1. a-In–Ga–Zn–O with cation ratio In:Ga:Zn = 3:1:2, O atom (bonded to 2 In and 1 Ga at 1.85 to 2.20 Å), defect-free, quenched sample 1: r2SCAN (remark: such values missed their lab check; a learned potential made the glass) nuclear quadrupole coupling constant C_Q of ¹⁷O 4.34 MHz, η (EFG) 0.66
2. amorphous In-Ga-Zn oxide (In:Ga:Zn = 2:2:1), O atom (bonded to 3 In and 1 Zn; 3.22 Å from the defect) at interstitial H (charge -1; as a hydroxyl; nearest metals Ga at 2.7 Å, In at 2.7 Å, In at 2.8 Å, In at 2.9 Å and In at 3.1 Å): r2SCAN (remark: such values missed their lab check; a learned potential made the glass; metals trap two of the electrons, and in HSE06 such forms are almost never as stable as charge +1) nuclear quadrupole coupling constant C_Q of ¹⁷O -1.56 MHz, η (EFG) 0.50
3. a-In–Ga–Zn–O with cation ratio In:Ga:Zn = 2:1:3, O atom (bonded to 2 In and 1 Zn; to 3 In and 1 Zn without the defect; 2.79 Å from the defect) at an O vacancy (charge 0; the missing O was bonded to 1 In, 2 Ga and 1 Zn; nearest metals Ga at 1.5 Å, In at 1.9 Å, Zn at 2.0 Å, Ga at 2.4 Å and In at 3.2 Å): LAK on r2SCAN geometries (remark: such values missed their lab check; a learned potential made the glass) nuclear quadrupole coupling constant C_Q of ¹⁷O 3.06 MHz
4. a-InGaZnO4 at a low density of 4.75 g/cm³, O atom (bonded to 1 In, 1 Ga and 1 Zn at 1.83 to 2.09 Å), defect-free, quenched sample 8: r2SCAN with semicore states (remark: such values missed their lab check; a learned potential made the glass) nuclear quadrupole coupling constant C_Q of ¹⁷O -3.33 MHz
5. amorphous oxide of Ga and Zn in the atomic ratio 2:1, O atom (bonded to 1 Ga and 3 Zn; 3.64 Å from the defect) at an O vacancy (charge +2; the missing O was bonded to 2 Ga and 2 Zn; nearest metals Ga at 1.8 Å, Zn at 2.3 Å, Zn at 2.6 Å, Ga at 2.6 Å and Zn at 3.0 Å): HSE06 on r2SCAN geometries (remark: such values missed their lab check; a learned potential made the glass; includes a lasting rearrangement of the glass) nuclear quadrupole coupling constant C_Q of ¹⁷O 4.35 MHz
6. a-In–Ga–Zn–O with cation ratio In:Ga:Zn = 5:1:6, O atom (bonded to 2 In and 2 Zn at 1.97 to 2.25 Å), defect-free, quenched sample 1: r2SCAN (remark: such values missed their lab check; a learned potential made the glass) nuclear quadrupole coupling constant C_Q of ¹⁷O -2.20 MHz, η (EFG) 0.66
7. amorphous Ga2O3, O atom (bonded to 3 Ga; 3.51 Å from the defect) at an O vacancy holding one H (charge +1; as H on metal; the missing O was bonded to 3 Ga; nearest metals Ga at 1.9 Å, Ga at 2.2 Å, Ga at 2.3 Å, Ga at 3.3 Å and Ga at 3.7 Å): r2SCAN (remark: such values missed their lab check; a learned potential made the glass) nuclear quadrupole coupling constant C_Q of ¹⁷O 6.32 MHz, η (EFG) 0.21
8. a-In–Ga–Zn–O with cation ratio In:Ga:Zn = 2:1:1, O atom (neighbours Ga at 1.88 Å (which has 4 O), Ga at 2.02 Å (5 O), In at 2.15 Å (6 O), In at 2.40 Å (6 O); 2.6 Å from the defect) at an O vacancy (charge +2; the missing O was bonded to 2 Ga and 1 Zn; nearest metals Zn at 2.0 Å, Ga at 2.2 Å, Ga at 2.3 Å, Ga at 2.5 Å and Ga at 3.3 Å): r2SCAN (remark: such values missed their lab check; a learned potential made the glass; the sign means little, as η is near 1) nuclear quadrupole coupling constant C_Q of ¹⁷O 2.66 MHz, η (EFG) 0.99
9. amorphous oxide of In and Ga in the atomic ratio 1:1, O atom (bonded to 2 In and 1 Ga; to 3 In and 1 Ga without the defect; 2.07 Å from the defect) at an O vacancy (charge +2; the missing O was bonded to 4 In; nearest metals In at 2.1 Å, In at 2.2 Å, In at 2.5 Å, In at 2.7 Å and Ga at 3.7 Å): LAK on r2SCAN geometries (remark: such values missed their lab check; a learned potential made the glass) nuclear quadrupole coupling constant C_Q of ¹⁷O 4.44 MHz
10. a-In–Ga–Zn–O with cation ratio In:Ga:Zn = 1:1:2, O atom (of a hydroxyl; neighbours Zn at 1.96 Å (which has 3 O), Zn at 1.96 Å (4 O), In at 2.44 Å (6 O); H at 0.997 Å; 1.0 Å from the defect) at an O vacancy holding two H (charge +2; as one H on metal and a hydroxyl; the missing O was bonded to 1 In and 3 Zn; nearest metals Zn at 2.0 Å, Zn at 2.0 Å, In at 2.1 Å, Zn at 2.4 Å and Zn at 3.6 Å): LAK on r2SCAN geometries (remark: such values missed their lab check; a learned potential made the glass) nuclear quadrupole coupling constant C_Q of ¹⁷O -4.22 MHz, η (EFG) 0.13
11. amorphous In-Zn oxide (In:Zn = 1:2), O atom (bonded to 1 In and 3 Zn; 3.65 Å from the defect) at interstitial H (charge -1; as H on metal; nearest metals Zn at 1.7 Å, Zn at 1.7 Å, Zn at 1.8 Å, Zn at 2.8 Å and In at 3.2 Å): HSE06 on r2SCAN geometries (remark: such values missed their lab check; a learned potential made the glass; it may ionize in a larger cell; usually not the lowest form at this charge) nuclear quadrupole coupling constant C_Q of ¹⁷O -3.20 MHz
12. a-In–Ga–Zn–O with cation ratio In:Ga:Zn = 2:1:2, O atom (bonded to 1 Ga and 3 Zn; 3.23 Å from the defect) at an O vacancy holding one H (charge +1; as H on metal; the missing O was bonded to 1 In, 1 Ga and 1 Zn; nearest metals Ga at 1.8 Å, Zn at 1.9 Å, In at 2.2 Å, In at 3.5 Å and Ga at 3.5 Å): r2SCAN (remark: such values missed their lab check; a learned potential made the glass) nuclear quadrupole coupling constant C_Q of ¹⁷O 1.00 MHz, η (EFG) 0.79